Calculated properties

titanium (Ti) (space group P6₃/mmc), (112̄0) cleavage, cut between atomic planes 1.47 Å apart by r2SCAN (remark: not checked against measurements; a lower magnetic state may have been missed; in r2SCAN the structure is unstable, or nearly so, even before it's strained; r2SCAN probably overstates the clean faces' magnetism) -> relaxed W_sep (1×1 cell, total for the two surfaces) 4.05 J/m2, ideal work of separation W_sep to create two unrelaxed surfaces 4.19 J/m2, unrelaxed cleavage energy per broken bond 0.51 eV
cuprite red copper oxide, hydrogen at an interstitial site, net spin 0 μB at charge +1 and 1 μB at charge 0, in a metastable form at charge 0 by HISS (remark: one vibration describes it poorly; such values missed their lab check) -> Huang–Rhys factor in charge state +1, starting from the geometry of charge state 0 44, ħω_eff, charge state q = +1, along the +1/0 configuration coordinate 16 meV, ħω_eff, charge state q = 0, along the +1/0 configuration coordinate 12 meV, full width at half maximum of the emission band at 0 K for hole capture at charge 0 0.15 eV